Calculated properties

When the nearest metal to an H on metal at an O vacancy holding one H (charge -1; with two electrons trapped on metals) in amorphous In-Ga-Zn oxide (In:Ga:Zn = 3:1:1) is calculated with LAK ΔSCF on r2SCAN geometries (remark: not checked against measurements; a learned potential made the glass; most sites may ionize in a larger cell; some sites aren't minima in HSE06; some sites include a lasting rearrangement of the glass; most sites are probably less stable than at charge +1), the scatter (1σ) of the core-level Zn 2p binding-energy shift (over 14 sites where that is Zn) is 0.30 eV.
We ran r2SCAN ΔSCF on the metal atom (of those within 4 Å) whose 1s level changes most at interstitial H (charge +1) in amorphous InZnO_x (In/Zn = 1/1) (remark: not checked against measurements; a learned potential made the glass; some sites aren't minima in HSE06; some sites include a lasting rearrangement of the glass) and found that its scatter (1σ) of the core-level Zn 2p binding-energy shift (over 14 sites where that is Zn) is 0.31 eV.
We ran HSE06 ΔSCF on r2SCAN geometries on the metal atom (of those within 4 Å) whose 1s level changes most at an O vacancy (charge +2) in amorphous phase of InGaZnO4 (270 K/ps quench) (remark: not checked against measurements; a learned potential made the glass; some sites include a lasting rearrangement of the glass) and found that its scatter (1σ) of the core-level Zn 2p binding-energy shift (over 12 sites where that is Zn) is 0.37 eV.
When a random atom in amorphous In-Zn oxide (In:Zn = 1:2) (defect-free) is calculated with HSE06 ΔSCF on r2SCAN geometries (remark: not checked against measurements; a learned potential made the glass), the scatter (1σ) of the core-level Zn 2p binding-energy shift (over 14 sites) is 0.23 eV, the core-level Zn 2p binding-energy shift (relative to its element's mean in the defect-free film, mean over the 9 sites where it's bonded to 4 O) is 0.07 eV and the core-level Zn 2p binding-energy shift (relative to its element's mean in the defect-free film, mean over the 3 sites where it's bonded to 5 O) is -0.05 eV.